Calculated properties

FrPaO3 (Pm-3m, No. 221) was studied in r2SCAN meta-GGA, where its energy of formation equals -3.21 eV/atom.
SrCaPt2Ga4 (Amm2, No. 38) was studied in r2SCAN meta-GGA, where its states at the Fermi level per eV per atom of its element (Sr 4d) equals 0.37, its states at the Fermi level per eV per atom of its element (Ca 3d) equals 0.31, its states at the Fermi level per eV per atom of its element (Pt 5d) equals 0.20, its states at the Fermi level per eV per atom of its element (Ga 4s) equals 0.051 and its states at the Fermi level per eV per atom of its element (Ga 4p) equals 0.42.
Sr2Au3Ga (Pmm2) was studied in r2SCAN meta-GGA, where its shear modulus equals 18.3 GPa, its Young's modulus equals 49.5 GPa, its Poisson ratio equals 0.35, its density equals 9.14 g/cm³, its hydrostatic bulk modulus equals 49.9 GPa and its universal anisotropy index equals 0.66.
CsKSnTe2Se (P-1) was studied in r2SCAN+rVV10, where its field gradient Vzz (Cs) equals -5.29 ×10²¹ V/m², its field gradient's asymmetry (Cs) equals 0.82, its quadrupole coupling size (Cs) equals 0.439 MHz, its highest NQR line (Cs) equals 0.087 MHz, its field gradient Vzz (K) equals -0.39 ×10²¹ V/m² and its field gradient's asymmetry (K) equals 0.98.
Pd6Ag2BP (R-3, No. 148) was studied in r2SCAN meta-GGA, where its nearest neighbours (Pd–B) equals 2.08 Å, its nearest neighbours (Pd–P) equals 2.38 Å and its nearest neighbours (Ag–P) equals 2.69 Å.
Within r2SCAN+rVV10, Sr2YGaTe5 (Cmc2_1, No. 36) is found to have a bulk modulus of 36 GPa.
Within r2SCAN meta-GGA, BaMg3Sn3 (P2_1/m, No. 11) is found to have a volume of 29.8 Å³/atom.
Within r2SCAN meta-GGA, ZrTaO4 (P21/c) is found to have a cohesive energy with spin-orbit coupling of 7.28 eV/atom.
Within r2SCAN meta-GGA, BaIrSn2Ge (I4mm) is found to have a resistivity times mean free path along worst axis of 29.9 ×10⁻¹⁶ Ω m².
TaNbWMn (F-43m, No. 216) was studied in r2SCAN meta-GGA, where its electrons per atom (filled shells, Ta 5d) equals 4.0, its band centre from the Fermi level (filled shells, Ta 5d) equals -2.30 eV, its electrons per atom (filled shells, Nb 4d) equals 4.3, its band centre from the Fermi level (filled shells, Nb 4d) equals -2.37 eV, its electrons per atom (filled shells, W 5d) equals 5.1 and its band centre from the Fermi level (filled shells, W 5d) equals -2.13 eV.
Within r2SCAN meta-GGA, Cu2Au6Zn (C2/m, No. 12) is found to have a plasma frequency of 7.39 eV, a rms Fermi velocity of 11.5 ×10⁵ m/s, a resistivity times mean free path of 10.7 ×10⁻¹⁶ Ω m², a lowest plasma frequency of 6.32 eV, a highest plasma frequency of 7.91 eV and a resistivity times mean free path along best axis of 9.59 ×10⁻¹⁶ Ω m².
Within r2SCAN meta-GGA, K5Co2O4 (P-1) is found to have an energy above hull of 3 meV/atom, a cohesive energy of 3.56 eV/atom and a density of 2.82 g/cm³.
RbBa2OsO6 (P21/c) was studied in r2SCAN meta-GGA, where its volume equals 17.1 Å³/atom.
TiTe5 (Cm, No. 8) was studied in r2SCAN+rVV10, where its shear modulus equals 14.9 GPa, its Young's modulus equals 36.9 GPa, its Poisson ratio equals 0.24, its density equals 6.16 g/cm³, its hydrostatic bulk modulus equals 21.2 GPa and its universal anisotropy index equals 3.6.
Within r2SCAN meta-GGA, Rb2Li3F5 (Ibam, No. 72) is found to have an energy of formation of -2.99 eV/atom.
C15H15BrO3 (P2_1, No. 4) was studied in r2SCAN+rVV10, where its mean Bader basin volume (C) equals 9.6 Å³, its mean Bader basin volume (H) equals 6.6 Å³, its mean Bader basin volume (O) equals 15.4 Å³ and its mean Bader basin volume (Br) equals 33.0 Å³.
Within r2SCAN shifted to the HSE06 gap, La5InS8 (I-4) is found to have a refractive index at 589 nm (across c) of 3.47 and a refractive index at 589 nm (along c) of 3.20.
Within r2SCAN+U, ZnCoGe2O6 (P-1, No. 2) is found to have a net moment of 0.00 μB/atom.
CaNpZrO6 (P-31c, No. 163) was studied in r2SCAN+U, where its net moment equals 0.11 μB/atom.
Within r2SCAN shifted to the HSE06 gap+SOC, Cs2SrCaBi2 (P-4m2, No. 115) is found to have a refractive index at long wavelengths of 2.63, an electronic permittivity of 6.92, a refractive index at 589 nm of 3.35, a birefringence at long wavelengths of 0.002, a birefringence at 589 nm of 0.045 and an onset of direct absorption at 1 per μm of 1.50 eV.
Within r2SCAN meta-GGA, Ba8Ag2In3 (Cmmm, No. 65) is found to have a plasma frequency of 1.98 eV, a rms Fermi velocity of 2.76 ×10⁵ m/s, a resistivity times mean free path of 37.7 ×10⁻¹⁶ Ω m², a lowest plasma frequency of 1.61 eV, a highest plasma frequency of 2.13 eV and a resistivity times mean free path along best axis of 32.1 ×10⁻¹⁶ Ω m².
Within r2SCAN meta-GGA, BaCa6Mg6 (Immm, No. 71) is found to have a states at the Fermi level of 0.90 per eV per atom.
AgRhSnS3 (Cmcm, No. 63) was studied in r2SCAN meta-GGA, where its mean Bader charge (Ag) equals 0.20 e, its mean Bader charge (Rh) equals 0.64 e, its mean Bader charge (Sn) equals 1.08 e and its mean Bader charge (S) equals -0.64 e.
Within r2SCAN meta-GGA, Fe5AlSi4 (P4/mmm) is found to have a states at the Fermi level of 0.19 per eV per atom.